* gas-phase ion-pair formation e⁻ + LaEt2(NH2) → LaEt2⁺ + NH2⁻ + e⁻: ωB97M-V//ωB97X-D3(BJ) (remark: not checked against measurements) minimum energy thermochemically required for the reaction at 0 K 8.06 eV
* gas-phase dissociative ionization e⁻ + AlMe3(NMe3) → AlMe2(NMe3) + CH3⁺ + 2 e⁻: CCSD(T)//ωB97X-D3(BJ) (remark: not checked against measurements) minimum energy thermochemically required for the reaction at 0 K 13.49 eV